Calculated properties

PdPtSi$_2$ (Pmn2$_1$), -3% uniaxial strain along [100], other dimensions held | DFT (LDA) | N(E) within ~0.2 eV of E$_F$: 0.230 states/eV per atom | uniaxial tensile stress (negative in compression): -7.979 GPa
TiSi (Cmmm), -2.4% biaxial strain in the (100) plane | DFT (PBE) | N(E) within ~0.2 eV of E$_F$: 0.551 states/eV per atom | ⟨σ$_∥$⟩ (tension positive): -4.396 GPa
VSeTe (P-6m2), -1.2% biaxial strain in the (0001) plane | DFT (LDA) | N(E) within ~0.2 eV of E$_F$: 0.870 states/eV per atom | DOS spin polarization near E$_F$: -17.93 % | largest atomic spin magnetic moment: 0.643 μB
Au (Fm-3m) | LAK | N(E) within ~0.2 eV of E$_F$: 0.277 states/eV per atom | average electron speed at the Fermi level: 14.40 10⁵ m/s | Hill-averaged shear modulus G$_H$: 11.72 GPa | isotropic Young's modulus in the Voigt–Reuss–Hill (VRH) scheme: 33.83 GPa | elastic constant C$_{11}$: 109.9 GPa | elastic constant C$_{12}$: 95.08 GPa [lab value: shear modulus = 27 GPa (polycrystal, pure, annealed), Young's modulus = 81 GPa (fcc), C11 = 192.3 GPa (fcc, 300 K), C12 = 162.98 GPa (single crystal, 296.5 K)]